Computed values

[HSE06 + one-dimensional multiphonon theory] monoclinic hafnium(IV) oxide, hafnium-site vacancy (VHf), net spin 0 μB at charge 0 and 1 μB at charge -1 (remark: a lower electronic state was found; the carrier changes its orbital on the way; one vibration describes it poorly; from an extrapolated curve; such values missed their lab check badly, and real capture can be far faster): direct multiphonon capture cross-section at 300 K (electron capture at charge 0) = 1.3e-17 cm², direct multiphonon capture cross-section at 150 K (electron capture at charge 0) = 1.6e-17 cm², direct multiphonon capture cross-section at 450 K (electron capture at charge 0) = 1.2e-17 cm², direct multiphonon capture coefficient at 300 K (electron capture at charge 0) = 1.2e-10 cm³/s, activation energy of the capture cross-section near 300 K (electron capture at charge 0) = -0.01 eV